Calculated properties

CsTi₉Sn₃Bi₄ (space group P6̄m2) by r2SCAN+rVV10 → computed band gap 0.0 eV